Simulation summary

DFT (r2SCAN) gives Se substituting for P (site 3 of 3) in In6P5As [P-4m2] (1 in 10) a cell parameter a of 4.234 Å, a unit cell dimension c of 17.95 Å, an average nearest-neighbor distance at the 4-coordinate dopant site of 2.734 Å and a ΔV/V (per-atom volumes) of 2.356 %.
GAM predicts that Ag₂MgCa₃ [P4/mmm, No. 123] has an electronic DOS in a window of about ±0.2 eV centered on the Fermi energy of 0.789 states/eV per atom.
r²SCAN+D3(BJ) predicts that a neutral P-on-As antisite (next to 4 In) in In3Ga3P4As2 [Pmm2] (24-atom cell, from the pure elements) has an energy of formation of -0.08 eV.
hybrid DFT (HSE06) predicts that OsZrAs [P31m, No. 157] (remark: doubtful: the cell's symmetry or starting geometry may have kept it from a lower structure) has an electronic DOS in a window of about ±0.4 eV centered on the Fermi energy of 0.389 states/eV per atom.
DFT (PBEsol) predicts that a neutral vacant Rh site (site 1 of 2) in Al₂RhRu₂Ta [P4mm, No. 99] (pure-element reservoirs, 48-atom supercell) has an energy of formation of 2.86 eV.
DFT (r2SCAN) predicts that Sn₄Sr (110) [Cmcm, No. 63] (18.3 Å thick film) has an E_vac − E_F of 3.33 eV.
DFT (r2SCAN) predicts that ZrPd6Ga [P4/mmm] has a cell parameter a of 3.968 Å and a unit cell dimension c of 7.796 Å.
hybrid DFT (HSE06) predicts that NiY₂BaO₅ (100) [Immm, No. 71] (5.6 Å thick film) (remark: not the ground state) has a CBM depth below vacuum of 1.68 eV.